Calculated properties

V3Sn (space group P4/mmm, no. 123), Sn-site Pb, 1 in every 8 substituted
functional: r²SCAN+SOC
remark: doubtful: it includes the strain energy of another functional's geometry
substitution energy: 1.09 eV

Ba2Mg17 (space group R-3m, no. 166), neutral Mg-site vacancy (12-fold site), supercell of 38 atoms, under barium-rich conditions
functional: r²SCAN+SOC
remark: doubtful: it includes the strain energy of another functional's geometry
formation energy: 1.02 eV

Ti3Ta3V2C4 (space group P3m1, no. 156)
functional: DFT-r2SCAN
lattice constant a: 3.081 Å
lattice constant c: 18.85 Å

MgLa2HfO6 (space group P2_1/c, no. 14), O-site N (site 1 of 3), 1 in every 24 substituted
functional: optB86b-vdW
remark: doubtful: it includes the strain energy of another functional's geometry
substitution energy: 5.61 eV

Fe2PtPdNi2 (space group P4/mmm)
functional: EAM (force field)
remark: doubtful: it relaxed to a cell whose proportions differ from the given one's by over 8%
bulk modulus: 170 GPa

ordered InP0.6As0.4 (space group C2/m, no. 12), P-site Sn (site 2 of 2), 1 in every 9 substituted
functional: DFT-r2SCAN
density of states within about 0.4 eV of the Fermi level: 0.442 states/eV per atom

AgCu2I4 (space group P-42m, no. 111), neutral native I interstitial, 28-site supercell
functional: r²SCAN-L
density of states within about 0.4 eV of the Fermi level: 0.781 states/eV per atom

BaAgInP2 (space group C2/m, no. 12), neutral P-site vacancy (3-fold site), 30-atom supercell, referenced to the pure elements
functional: DFT-PBEsol
remark: doubtful
formation energy: 1.11 eV

ZrFe6Ge6 (space group P6/mmm, no. 191), neutral Ge-site vacancy (site 2 of 3), 39-atom supercell, referenced to the pure elements
functional: PET-OMat-S (machine-learned potential)
remark: not the ground state
formation energy: 1.29 eV

Ti2Sn (space group P63/mmc), Cu substituting for Sn, 1 in 12
functional: PET-OMat-S (machine-learned potential)
substitution energy: 0.97 eV

ZrMoSi (001) surface (space group Pnma, no. 62), 16.3 Å thick film
functional: HSE03
work function: 4.12 eV

Nb2Al (space group I4/mcm, no. 140), neutral Al-site vacancy, supercell of 24 atoms, under niobium-rich conditions
functional: MS-B86bl
formation energy: 2.61 eV

Zr4RuN2 (space group Cmcm, no. 63), N-site F, 1 in every 8 substituted
functional: PET-MAD-S 1.6 (machine-learned potential)
substitution energy: -0.18 eV

Y3Cu2 (110) surface (space group Cmmm, no. 65), 4.2 Å thick film
functional: DFT-HSE06
remark: doubtful: it includes the strain energy of another functional's geometry
surface energy: 1.24 J/m²

LaScVAsO8 (space group I-4m2, no. 119)
functional: DFT-HSE06
onset of strong absorption (10 per μm): 5.367 eV
reflectance at 589 nm: 10.23 %
refractive index at 589 nm: 1.941
extinction coefficient at 589 nm: 0.000
refractive index at 193 nm: 2.311
extinction coefficient at 193 nm: 0.631

Nb5Pd4As4, (110) film, about 7 Å thick, with Au for the outermost Pd
functional: optB88-vdW
calculated band gap: 0.00 eV

Ga2Al2NP3 (010) surface (space group Cm, no. 8), 5.5 Å thick film
functional: DFT (LDA)
ionization energy: 5.44 eV

AgGaBr2I2 (space group P1, no. 1), neutral Ga-on-Ag antisite, 30-atom supercell, referenced to the pure elements
functional: DFT-r2SCAN
formation energy: 0.27 eV

BaSrPt (space group F-43m, no. 216), Pt-site Au, 1 in every 8 substituted
functional: HSE12
remark: doubtful
net spin moment of the cell: 3 μB

Mn3SnGe2 (space group P6/mmm, no. 191), Sn-site Al, 1 in every 6 substituted
functional: AM05
density of states within about 0.4 eV of the Fermi level: 0.659 states/eV per atom
spin polarisation near the Fermi level: -9.52 %
net spin moment of the cell: 35.4 μB
largest spin moment on one atom: 2.285 μB

CuBiO2 (space group C2/m, no. 12)
functional: MACE-MPA-0 (machine-learned potential)
formation energy: -1.01 eV per atom

Pb4Cd2Se3Te3 (space group Cm)
functional: DFT-PBEsol
calculated widest gap near the Fermi level: 0.314 eV
calculated gap between filled and empty levels: 0.314 eV

Mn2Au3Al (110) surface (space group P4mm, no. 99), 7.1 Å thick film
functional: PBEsol+DMFT
largest lasting moment of a d shell in the paramagnet: 3.958 μB
largest instantaneous moment of a d shell: 4.036 μB

LaPt2PdSi2 (10-10) surface (space group P-3m1, no. 164), 10.9 Å thick film
functional: SG4
work function: 4.41 eV

Mg6ZnO7 (space group I4/mmm), Ag substituting for Mg (site 3 of 3), 16.7% Ag
functional: DFT (LDA)
calculated gap between filled and empty levels: 0.000 eV

ReSeTe, Se-site Sb (site 1 of 2) in a sheet, 1 in every 12 substituted
functional: r²SCAN+SOC
remark: doubtful: it includes the strain energy of another functional's geometry
substitution energy: 1.47 eV

La6Co2Pd (11-20) surface (space group P-31m, no. 162), 10.4 Å thick film
functional: DFT-HSE06
work function: 2.62 eV

CoAu3Al6 (11-20) surface (space group P3m1, no. 156), 4.2 Å thick film
functional: DFT-HSE06
calculated band gap: 0.00 eV

ordered Mg0.2Hg0.4Zn0.4Se (space group I-4m2, no. 119), Zn-site Cu, 1 in every 10 substituted
functional: DFT-HSE06
remark: doubtful: it includes the strain energy of another functional's geometry
substitution energy: 1.82 eV

Zr4NbC4 (001) surface (space group I4/m, no. 87), 9.3 Å thick film
functional: DFT-PBEsol
work function: 3.59 eV

Mo2PtC (space group P-3m1, no. 164)
functional: DFT (LDA)
remark: doubtful: it includes the strain energy of another functional's geometry
formation energy: -0.19 eV per atom

VCoSi (001) surface (space group Pnma, no. 62), 10.1 Å thick film
functional: optPBE-vdW
remark: doubtful: it includes the strain energy of another functional's geometry
surface energy: 2.99 J/m²